Computed values

Crystal & Space group & Theory & Formation enthalpy [eV/atom] \\
\hline
Hf3AlC & Cmcm, No. 63 & DFT (r2SCAN) & -0.72 \\
Mg2SiGeO6 & Cm, No. 8 & DFT (PBE) & -2.30 \\